## Th<sub>2</sub>NSbO, (100) surface slab, about 10 Å thick
PBEsol results
lattice parameter a: 4.014 Å
unit-cell edge length b: 12.72 Å
average nearest-neighbor distance: 2.462 Å
thickness d from the bottommost to the topmost atom: 7.999 Å

## Ru2Ni3Cu2 in R-3m, (11-20) surface, 5.2 Å film
r²SCAN results
electronic density of states near the Fermi level (within about 0.2 eV): 0.920 states/eV per atom
spin polarization near the Fermi level: -26.64 %
maximum local spin moment: 0.940 μB